Q: What does rev-vdW-DF2 give for the band of the bend of NH bonded to three Al (the lower in wavenumber of 2 such; one mode per cell) at the reacting site before the step O-H* + HfCl4 → O-HfCl3* + HCl on AlN(10-10), with one OH on each top Al and one H on each top N (0.9 nm² cell)?
A: The wave number (harmonic) is 931 cm^-1.

Q: What does HSE06 ΔSCF on r2SCAN geometries give for a Ga atom (with a share of the trapped electrons; neighbours O at 1.86, 1.90, 1.99 and 2.11 Å; nearest metal In at 2.65 Å; 3.57 Å from the defect) at interstitial H (charge -1; as a hydroxyl; nearest metals Zn at 2.6 Å, Zn at 2.6 Å, Zn at 2.6 Å, Ga at 2.7 Å and Zn at 2.7 Å) in amorphous indium gallium zinc oxide with an atomic ratio of In:Ga:Zn = 1:3:6 (remark: not checked against measurements; a learned potential made the glass; metals trap two of the electrons, and in HSE06 such forms are almost never as stable as charge +1; includes a lasting rearrangement of the glass; without the cell's charged background, about 0.2 eV higher per unit of positive charge)?
A: The core-electron binding energy shift ΔCEBE of Ga 2p from the Ga mean in the defect-free film is -0.57 eV.

Q: What does r2SCAN give for an In atom (bonded to 6 O; to 5 O without the defect; 3.82 Å from the defect) at an O vacancy holding one H (charge +1; as H on metal; the missing O was bonded to 1 In and 3 Zn; nearest metals In at 2.0 Å, Zn at 2.1 Å, Zn at 2.3 Å, Zn at 3.1 Å and Zn at 3.2 Å) in amorphous In-Zn mixed oxide with a molar In-to-Zn ratio of 1:5 (remark: such values missed their lab check, which had only other elements; a learned potential made the glass)?
A: The quadrupole coupling constant C_Q of ¹¹⁵In is -141 MHz and the asymmetry ηQ of the quadrupole coupling tensor is 0.57.

Task: estimate the r2SCAN result for an In atom (bonded to 6 O; 2.89 Å from the defect) at interstitial H (charge -1; as H on metal; nearest metals In at 1.8 Å, In at 2.0 Å, In at 2.9 Å, In at 3.1 Å and In at 3.1 Å) in amorphous In2O3 (a-In2O3) (remark: such values missed their lab check, which had only other elements; a learned potential made the glass; usually not the lowest form at this charge; includes a lasting rearrangement of the glass; the sign means little, as η is near 1).
Answer: quadrupole coupling constant C_Q of ¹¹⁵In 127 MHz and asymmetry ηQ of the quadrupole coupling tensor 0.92

Task: estimate the G0W0@ωB97X-D3(BJ)//ωB97X-D3(BJ) result for gaseous CF3CH2CH3 (name: 1,1,1-trifluoropropane).
Answer: electron binding energy of occupied level 7, numbered downward from the highest with degenerate levels taken together 15.8 eV, electron binding energy of occupied level 8, numbered downward from the highest with degenerate levels taken together 16.4 eV, electron binding energy of occupied level 9, numbered downward from the highest with degenerate levels taken together 16.8 eV, electron binding energy of occupied level 10, numbered downward from the highest with degenerate levels taken together 16.9 eV and electron binding energy of occupied level 11, numbered downward from the highest with degenerate levels taken together 18.7 eV

Q: What does PBEsol on HSE06 geometries give for substitutional Mg on the Zr site adjacent to substitutional Nb on the Zr site in monoclinic zirconia (charge -2, spin 1/2, about C1 symmetry, nucleus: O with 3 Zr at 2.13 to 2.27 Å and 1 Nb at 2.19 Å, 2.19 Å from the atom with the most spin) (remark: the sign means little, as η is near 1)?
A: The electric quadrupole interaction constant eQV_zz/h of O-17 is 0.93 MHz.

Q: What does PBEsol give for the band of the bend of SiH bonded to three Mo (the lower in wavenumber of 2 such; one mode per cell) at the reacting site after the step SiH3(NiPr2) → SiH3* + NiPr2* on clean Mo(110) (in-plane cell area of 1.1 nm²) (remark: not checked against measurements; the product may have lower forms)?
A: The IR intensity per cell with the field normal to the surface is 1.5 km/mol.

Q: What does HSE06 on r2SCAN geometries give for an O atom (bonded to 2 Ga and 1 Zn at 1.82 to 1.96 Å) in amorphous indium gallium zinc oxide with an atomic ratio of In:Ga:Zn = 3:2:1 (quenched structure 6, no defects) (remark: such values missed their lab check; a learned potential made the glass)?
A: The C_Q (e²qQ/h) of ¹⁷O is 5.14 MHz.